Computed values

Compound & System & Theory & Remark & Result \\
\hline
amorphous Si₄₀C₄₄H₆₀ (SiC:H, [H] = 42 at.%) & one Ne atom, at one cell's bottleneck, centred 1.71 Å from the nearest atom of the undisturbed glass, closest contact Ne to H 1.93 Å & rev-vdW-DF2 on r²SCAN+rVV10 geometries & not checked against measurements; the glass is a bond-switching model & bottleneck energy of the easiest permeation path through the glass, relative to the permeant in vacuum 0.61 eV; migration energy Em (deepest site to the peak of the lowest-barrier path across the glass) 0.63 eV \\
gas-phase dissociative electron capture by [MoO₂Cl₂(py)] producing [MoO₂Cl₂]⁻ and neutral pyridine & py: pyridine & PBE0-D3(BJ)//ωB97X-D3(BJ) & not checked against measurements & thermodynamic threshold (T = 0 K) -1.81 eV \\
Mo(CH3C(CH2)(CH3)N)((CH3)3CN)Cl2 adsorbed on Mo(110) & - & rev-vdW-DF2 & - & Bader net charge Q_ads -2.64 e; Δφ on adsorption at 1.75 nm² per adsorbate -0.99 eV; top harmonic vibrational frequency of the adsorbed species 3047 cm⁻¹ \\
pristine α-Al₂O₃(11̄02) & surface Al atom (bonded to 5 O; 0.4 Å below the surface's top heavy atom; one of 10 alike) & PBEsol ΔSCF on r²SCAN+rVV10 geometries & its calibration, in a metal, may not carry over & Al 2p3/2 BE (vs. E_vac, one-point calibration to experiment) 79.35 eV \\
H/Si(111) at a coverage of one H on every top-layer Si atom & etch step (*Si)Ge(OH)3 + HCl(g) → *SiH + GeCl(OH)3(g) (HCl breaking the last Ge-Si back bond), 1.15 nm² cell & RPBE//r²SCAN+rVV10 & not checked against measurements & energy change on adsorption of the intact reactant (negative if bound) -0.14 eV; energy of the separated products relative to the separated reactants -0.44 eV; energy of reaction from infinitely separated reactants to surface-bound products prior to desorption -0.31 eV; desorption energy E_des of the volatile product -0.13 eV \\
gaseous Ru(cod)(C7H7F) (C7H7F has SMILES Cc1ccc(F)cc1) & from the crystal with space group P21/c, 4 formula units per primitive cell, an ordered model of a disordered crystal & rev-vdW-DF2 & - & total dipole moment 2.65 D; mean Ru–C bond distance 2.206 Å \\
beta-trisilicon tetranitride & N vacancy, charge 0, spin 1/2, on the N site with 3 Si at a mean 1.73 Å, about Cs symmetry, nucleus: Si with 3 N at 1.75 to 1.77 Å, 2.99 Å from the atom with the most spin & DD-PBE0 on HSE06 geometries & - & spin density integrated over the atom's Voronoi cell 0.103 electrons \\
aqueous conversion of [HfCl(OH)2(H2O)4]⁺ (pentagonal bipyramidal, singlet) to [HfCl(OH)2(H2O)5]⁺ (dodecahedral, singlet) & balanced by liquid water & LC-ωPBE-D3(BJ)/SMD//B3LYP-D4 with no outer waters & not checked against measurements & standard Gibbs energy change (ΔG°, 25 °C) 22.1 kJ/mol \\